[RPBE] N-terminated rock-salt TaN(111) / hcp Ru(0001) junction, from bottom to top, interface supercell of 3:4 surface cells, strain no more than 0.2%, close-packed rows 30° off those of the crystal before (remark: the same calculation in r2SCAN missed its lab check; an idealized interface; a layer is distorted or partly rebuilt; counted to the lower form of the bare face): work of adhesion between TaN (bottom) and Ru (top) = 2.06 J/m²
[r²SCAN] the C40 TaSi2(0001) / 7 atomic planes of N-terminated rock-salt TiN(111) / C40 TaSi2(0001) junction, listed from the bottom up, matched at 3:7:3 surface cells, strained by up to 3%, each crystal's close-packed rows turned from the last one's by 17° then 17° (remark: this method missed its lab check; an idealized interface): interfacial work of adhesion between the TiN and the underlying TaSi₂ = 2.74 J/m²